Calculated properties

Crystal	Theory	Remark	Result
amorphous Al56P24Si13La7 oxide	r²SCAN	a learned potential made the glass	DC dielectric constant 7.08
Si-Al-B-La-O-N glass (cation ratio Si:Al:B:La = 51:27:11:11, N/(N+O) = 0.41)	r²SCAN with HSE06's shift	a learned potential made the glass	index of refraction (n) for 633 nm light 1.811
amorphous As10Se77Te13	r²SCAN+rVV10	a learned potential made the glass	density (d) 4.521 g/cc; elastic modulus 13.8 GPa; mean coordination number 2.13; mean bond length 2.445 Å; formation energy per atom (E<sub>form</sub>) 0.0734 eV atom⁻¹
La<sub>0.47</sub>Ta<sub>0.33</sub>Hf<sub>0.14</sub>Al<sub>0.06</sub>O<sub>x</sub> glass	r²SCAN+rVV10	a learned potential made the glass	density (d) 7.097 g/cc; elastic modulus 88.8 GPa; mean number of nearest neighbours around a cation 6.31; mean bond length 2.255 Å; formation energy per atom (E<sub>form</sub>) -3.52 eV atom⁻¹